Calculated properties

r²SCAN on HSE06 geometries run on monoclinic HfO2 (space group P21/c), S on O's site next to Sn on Hf's site, charge +1, spin 1/2, on the O site with 3 Hf at a mean 2.08 Å, about C1 symmetry, nucleus: O with 2 Hf at 2.08 to 2.09 Å, 1 Sn at 2.22 Å and 1 S at 2.37 Å, 2.37 Å from the atom with the most spin (remark: this charge is never the stable one; in a test radical the isotropic part was over 25% off the all-electron value) finished: ¹⁷O isotropic hyperfine coupling constant = -70.5 MHz, ¹⁷O anisotropic hfi parameter (A∥ − a)/2 = -55.3 MHz
PBEsol on HSE06 geometries run on monoclinic ZrO2 (space group P21/c), Mg on Zr's site next to Nb on Zr's site, charge -2, spin 1/2, about C1 symmetry, nucleus: O with 1 Zr at 1.98 Å, 1 Nb at 1.99 Å and 1 Mg at 2.16 Å, 1.99 Å from the atom with the most spin finished: ¹⁷O isotropic hyperfine coupling constant = 4.72 MHz, ¹⁷O anisotropic hfi parameter (A∥ − a)/2 = -3.26 MHz, site spin magnetisation (Voronoi-cell integration) = 0.035 electrons